(110) monoclinic Hf<sub>4</sub>NiGe<sub>4</sub> surface (space group C2/m, No. 12), 13.8 Å thin film by hybrid DFT (HSE06) → calculated VBM–CBM gap 0.00 eV
(100) monoclinic Nb<sub>3</sub>Ni<sub>5</sub>Sb<sub>5</sub> surface (space group C2, No. 5), 13.8 Å thin film by HISS+SOC → vacuum work function 4.44 eV
(0001) hexagonal Ta<sub>3</sub>S<sub>4</sub> surface (space group P6<sub>3</sub>/m, No. 176), 6.6 Å thin film by DFT-PBEsol → DOS near E<sub>F</sub> (about ±0.2 eV) 0.463 states/eV per atom
rhombohedral Ca<sub>2</sub>IrB (space group R3m, No. 160) by DFT-PBEsol → DOS near E<sub>F</sub> (about ±0.4 eV) 0.618 states/eV per atom